First-principles data

Crystal	Space group	Case	Theory	Remark	Result
MnPd5Ni6	P4/mmm	-	WC	-	density of states within about 0.4 eV of the Fermi level 1.443 states/eV per atom; spin polarisation near the Fermi level -36.79 %; largest spin moment on one atom 3.185 μB
rhombohedral CaTi4S8	No. 166	uniaxial strain ε = +2% along [11-20]	DFT (LDA)	-	density of states within about 0.4 eV of the Fermi level 0.480 states/eV per atom
TaW2Mo2C5	P-6m2	P-6m2 order with 7% unlike pairs	DFT (LDA)	-	density of states within about 0.4 eV of the Fermi level 0.297 states/eV per atom
monoclinic Sn2Si4C5Ge	No. 6	uniaxial strain ε = +1.2% along [100]	vdW-DF-cx	-	density of states within about 0.4 eV of the Fermi level 0.096 states/eV per atom
W3C	Pnma	-2.4% biaxial strain in the (010) plane	DFT-PBEsol	-	density of states within about 0.4 eV of the Fermi level 0.463 states/eV per atom; energy relative to the unstrained cell 28.97 meV/atom; mean in-plane stress, positive in tension -14.55 GPa
Ti5SnC6	C2/m	on the lattice of Ti5SnN6	DFT (r2SCAN)	-	density of states within about 0.4 eV of the Fermi level 0.168 states/eV per atom
Ba4Bi3	I-43d	-0.75% biaxial strain in the (111) plane	DFT-PBEsol	doubtful	density of states within about 0.4 eV of the Fermi level 0.613 states/eV per atom
trigonal ZrMo2ReS8	No. 156	ε_biax = +1.2% in the (0001) plane	optB88-vdW	doubtful	density of states within about 0.4 eV of the Fermi level 0.279 states/eV per atom
hexagonal W2Mn3Si	No. 194	uniaxial strain ∥ [0001]: -3.6%, transverse dimensions constant	DFT-PBEsol	-	density of states within about 0.4 eV of the Fermi level 1.082 states/eV per atom; spin polarisation near the Fermi level 23.19 %; largest spin moment on one atom 1.128 μB; energy relative to the unstrained cell 28.21 meV/atom; uniaxial stress, positive in tension -20.95 GPa
rhombohedral TiTaNb2Co8	No. 160	-	WC	-	density of states within about 0.4 eV of the Fermi level 1.455 states/eV per atom
monoclinic TaMo5N6	No. 12	pressure: 4 GPa	DFT-PBEsol	-	density of states within about 0.4 eV of the Fermi level 0.426 states/eV per atom
ZnNi2O4	Fd-3m	-1% biaxial strain in the (111) plane	DFT-PBEsol	-	density of states within about 0.4 eV of the Fermi level 0.535 states/eV per atom; spin polarisation near the Fermi level 80.74 %; largest spin moment on one atom 0.773 μB; energy relative to the unstrained cell 1.973 meV/atom; mean in-plane stress, positive in tension -3.055 GPa
orthorhombic Mn6Pt5Co	No. 47	-	DFT-PBEsol	-	density of states within about 0.4 eV of the Fermi level 0.593 states/eV per atom; spin polarisation near the Fermi level 1.91 %; largest spin moment on one atom 3.773 μB
TiNbCN	Cm	-	DFT-PBE	-	density of states within about 0.4 eV of the Fermi level 0.342 states/eV per atom
Mo3ReS6Se2	P3m1	+4.5% shear strain between [1-100] and [11-20]	DFT (LDA)	-	density of states within about 0.4 eV of the Fermi level 0.244 states/eV per atom
trigonal Sn2Si6C7Ge	No. 156	ε_biax = +1.6% in the (0001) plane	DFT (LDA)	-	density of states within about 0.4 eV of the Fermi level 0.095 states/eV per atom; mean in-plane stress, positive in tension 5.457 GPa
HfTa3Se8	I-42m	-	SCAN	doubtful	density of states within about 0.4 eV of the Fermi level 0.771 states/eV per atom
rhombohedral MoRu11	No. 155	uniaxial strain ∥ [1-100]: +1%, transverse dimensions constant	vdW-DF	-	density of states within about 0.4 eV of the Fermi level 0.933 states/eV per atom
cubic Ba4Sb3	No. 220	at the lattice parameters of Ba4Bi3	DFT (r2SCAN)	doubtful	density of states within about 0.4 eV of the Fermi level 0.660 states/eV per atom
tetragonal SnZnO2	No. 99	-	r2SCAN+rVV10	-	density of states within about 0.4 eV of the Fermi level 0.130 states/eV per atom
orthorhombic HfNbTi2O8	No. 47	ε_biax = -3.6% in the (001) plane	DFT (r2SCAN)	-	density of states within about 0.4 eV of the Fermi level 0.329 states/eV per atom; energy relative to the unstrained cell 62.02 meV/atom; mean in-plane stress, positive in tension -25.86 GPa
tetragonal K2La2V3O10	No. 139	-	DFT-PBE	-	density of states within about 0.4 eV of the Fermi level 0.377 states/eV per atom; spin polarisation near the Fermi level 65.64 %; largest spin moment on one atom 1.078 μB
Ti6VC2N5	R3m	+0.5% biaxial strain in the (0001) plane	DFT-PBEsol	-	density of states within about 0.4 eV of the Fermi level 0.392 states/eV per atom; energy relative to the unstrained cell 0.825 meV/atom; mean in-plane stress, positive in tension 2.938 GPa
Li3Co2NiO6	C2/m	+1.6% biaxial strain in the (001) plane, other dimensions held	DFT-PBEsol	doubtful	density of states within about 0.4 eV of the Fermi level 0.450 states/eV per atom